Calculations on magnesium-site nickel in MgCN$_2$ in No. 166 (sublattice concentration 1/16) with PET-OMat-S (machine-learned potential) yield a ΔE$_{sub}$ of 3.80 eV.